GGA-PBE gives FeNiRbAs₂ (I4̄m2, no. 119) an average DOS within approximately ±0.2 eV of the Fermi level of 0.520 states/eV per atom.
PW91 predicts that CuPdCo (P3̄m1, no. 164) ((0001) in-plane biaxial strain of -1.5%) has an average DOS within approximately ±0.2 eV of the Fermi level of 0.891 states/eV per atom, a DOS spin polarization near EF of -59.31 % and a maximum site-projected spin moment of 1.750 Bohr magnetons.
GGA-PBE predicts that SnPtLu (P6̄2m, no. 189) has an average DOS within approximately ±0.2 eV of the Fermi level of 0.346 states/eV per atom.
PBE+SOC gives Rh an average DOS within approximately ±0.2 eV of the Fermi level of 1.296 states/eV per atom and a mean magnitude of the group velocity on the Fermi surface of 6.001 10⁵ m/s.
TPSS predicts that Ti₂SiO (Cmmm, no. 65) has an average DOS within approximately ±0.2 eV of the Fermi level of 0.337 states/eV per atom and a mean magnitude of the group velocity on the Fermi surface of 3.506 10⁵ m/s.
r²SCAN gives B2 AlRu (Pm3̄m, no. 221) an average DOS within approximately ±0.2 eV of the Fermi level of 0.747 states/eV per atom and a mean magnitude of the group velocity on the Fermi surface of 5.859 10⁵ m/s.
GGA-PBEsol predicts that ZrHfB₂ (P4/mmm, no. 123) has an average DOS within approximately ±0.2 eV of the Fermi level of 0.556 states/eV per atom and a mean magnitude of the group velocity on the Fermi surface of 6.573 10⁵ m/s.
GGA-PBEsol predicts that rock-salt NbC (Fm-3m) has an average DOS within approximately ±0.2 eV of the Fermi level of 0.361 states/eV per atom, a mean magnitude of the group velocity on the Fermi surface of 8.205 10⁵ m/s, a GH of 213.7 GPa, a VRH Young's modulus of 524.9 GPa, an elastic stiffness coefficient c11 of 718.8 GPa and an elastic stiffness coefficient c12 of 123.3 GPa. Measurements on NbC (Fm-3m) find a shear modulus of 188 GPa (B1, 300 K), a Young's modulus of 580 GPa, a C11 of 620 GPa (rock salt, single crystal) and a C12 of 200 GPa (rock salt, single crystal).
GGA-PBEsol gives SnNb₃Hf₃Sb (R3, no. 146) an average DOS within approximately ±0.2 eV of the Fermi level of 1.254 states/eV per atom.
TPSS predicts that InCuNaS₃ (Imm2, no. 44) has an average DOS within approximately ±0.2 eV of the Fermi level of 0.400 states/eV per atom.
SCAN gives HfSnS4 (Cmmm) (+2% biaxial strain in the (001) plane) (remark: doubtful) an average DOS within approximately ±0.2 eV of the Fermi level of 0.035 states/eV per atom.
GGA-PBE gives CdTiO2S (P4/mmm) (on the lattice of PbTiO2S) an average DOS within approximately ±0.2 eV of the Fermi level of 0.149 states/eV per atom.
BLYP gives NiAl7 (P-6m2) (+1.5% biaxial strain in the (0001) plane) an average DOS within approximately ±0.2 eV of the Fermi level of 0.410 states/eV per atom, a strain energy per atom of 2.010 meV/atom and a mean biaxial stress (tension positive) of 1.325 GPa.
r²SCAN gives Hg₂TeS (P4/mmm, no. 123) (at the lattice parameters of In₂TeS) (remark: doubtful) an average DOS within approximately ±0.2 eV of the Fermi level of 0.711 states/eV per atom and a mean magnitude of the group velocity on the Fermi surface of 4.770 10⁵ m/s.
GGA-PBE predicts that ReMoB₂ (I4₁md, no. 109) has an average DOS within approximately ±0.2 eV of the Fermi level of 0.584 states/eV per atom.
GGA-PBEsol gives Cu3In3Sb2 (Pmm2) an average DOS within approximately ±0.2 eV of the Fermi level of 0.396 states/eV per atom.